{"formula": "2H-MoS2", "sg": "P63/mmc", "case": "C on S's site next to O on S's site", "xc": "r2SCAN", "remark": "C_S–O_S(-1) has its parts in two layers; at or just beyond a band edge in HSE06", "(−1/−2) defect level above the top of the valence band [eV]": 1.09}
{"formula": "ordered Ga0.25Al0.75N", "sg": "P-43m", "case": "Al_{i} defect", "xc": "HSE06", "(+3/+2) defect level above the top of the valence band [eV]": 3.50, "(+3/+2) defect level below the bottom of the conduction band [eV]": 1.13, "(0/−1) defect level above the top of the valence band [eV]": 4.30, "(0/−1) defect level below the bottom of the conduction band [eV]": 0.33}
{"formula": "La4N2Se3", "sg": "C2/c", "case": "Dy_{La} defect, frac. coords [0.16, 0.42, 0.57], Wyckoff symbol 8f", "xc": "HSE06", "remark": "further charges may be stable; 4f levels left out", "(+4/0) defect level above the top of the valence band [eV]": 0.58, "(+4/0) defect level below the bottom of the conduction band [eV]": 1.81}
{"formula": "gallium(III) nitride (GaN)", "case": "Ge_{Ga}-Cd_{Ga}", "xc": "HSE06", "(+1/0) defect level above the top of the valence band [eV]": 0.09, "(+1/0) defect level below the bottom of the conduction band [eV]": 3.11}
{"formula": "Cs2Te2", "sg": "Pbam", "case": "Te vacancy", "xc": "HSE06", "(0/−1) defect level above the top of the valence band [eV]": 1.53, "(0/−1) defect level below the bottom of the conduction band [eV]": 0.30, "(−1/−2) defect level above the top of the valence band [eV]": 1.68, "(−1/−2) defect level below the bottom of the conduction band [eV]": 0.15}
{"formula": "Au3NbTe4", "sg": "P-43m", "case": "Vac_{Nb} defect", "xc": "HSE06", "remark": "further charges may be stable", "(+1/0) defect level above the top of the valence band [eV]": 0.21, "(+1/0) defect level below the bottom of the conduction band [eV]": 1.36, "(0/−3) defect level above the top of the valence band [eV]": 0.78, "(0/−3) defect level below the bottom of the conduction band [eV]": 0.80, "(−3/−5) defect level above the top of the valence band [eV]": 1.10, "(−3/−5) defect level below the bottom of the conduction band [eV]": 0.48}
{"formula": "silicon(IV) selenide (SiSe2)", "sg": "I4/mcm", "case": "F_{Se} defect", "xc": "DD-RSH-CAM", "(+1/0) defect level above the top of the valence band [eV]": 1.06, "(+1/0) defect level below the bottom of the conduction band [eV]": 2.22, "(0/−1) defect level above the top of the valence band [eV]": 2.35, "(0/−1) defect level below the bottom of the conduction band [eV]": 0.93}
{"formula": "4H-carborundum", "case": "Sc_{Si}-Be_{Si}", "xc": "r2SCAN", "remark": "Be_Si–Sc_Si(+1) can rearrange into a lower defect; Be_Si–Sc_Si can rearrange into a lower defect", "(+1/0) defect level above the top of the valence band [eV]": -0.10}
{"formula": "magnesium scandium sulfide (MgSc2S4)", "sg": "Fd-3m", "case": "H_{i} defect", "xc": "HSE06", "(+1/−1) defect level above the top of the valence band [eV]": 2.22, "(+1/−1) defect level below the bottom of the conduction band [eV]": 0.42}
{"formula": "Ba2CaTe3", "sg": "P-3m1", "case": "K_{Ba} defect", "xc": "r2SCAN+rVV10 with HSE06 band edges", "remark": "further charges may be stable", "(0/−1) defect level above the top of the valence band [eV]": 0.21, "(0/−1) defect level below the bottom of the conduction band [eV]": 1.97}
{"formula": "α-Zn2V2O7", "sg": "C2/c", "case": "interstitial Zn", "xc": "HSE06", "remark": "further charges may be stable", "(+2/+1) defect level above the top of the valence band [eV]": 2.54, "(+2/+1) defect level below the bottom of the conduction band [eV]": 1.50}
{"formula": "bixbyite indium sesquioxide", "case": "Zn_{In}-N_{O}", "xc": "r2SCAN", "(+4/+3) defect level above the top of the valence band [eV]": 0.13, "(+3/+2) defect level above the top of the valence band [eV]": 0.31, "(+2/+1) defect level above the top of the valence band [eV]": 1.22, "(+1/−1) defect level above the top of the valence band [eV]": 1.41}
{"formula": "caesium bismuth bromide perovskite", "case": "Vac_{Br} defect, 6i site at (0.16, 0.84, 0.66)", "xc": "HSE06", "(+1/0) defect level above the top of the valence band [eV]": 1.96, "(+1/0) defect level below the bottom of the conduction band [eV]": 1.17, "(0/−1) defect level above the top of the valence band [eV]": 2.87, "(0/−1) defect level below the bottom of the conduction band [eV]": 0.26}
{"formula": "ordered Sc0.125Ga0.875N", "sg": "Cm", "case": "vanadium dopant on a scandium site", "xc": "HSE06", "remark": "further charges may be stable", "(+2/+1) defect level above the top of the valence band [eV]": 1.33, "(+2/+1) defect level below the bottom of the conduction band [eV]": 2.05, "(+1/0) defect level above the top of the valence band [eV]": 2.05, "(+1/0) defect level below the bottom of the conduction band [eV]": 1.33}
{"formula": "dibarium trisilicate (Ba2Si3O8)", "sg": "P2_1", "case": "F_{O} defect, crystallographic site 2a located at 0.15, 0.36, 0.35", "xc": "HSE06", "(+1/−1) defect level above the top of the valence band [eV]": 3.93, "(+1/−1) defect level below the bottom of the conduction band [eV]": 2.37}
{"formula": "Mg2HgCdSe4", "sg": "I-42m", "case": "Li_{Cd} defect", "xc": "HSE06", "(+1/−1) defect level above the top of the valence band [eV]": 0.52, "(+1/−1) defect level below the bottom of the conduction band [eV]": 1.46}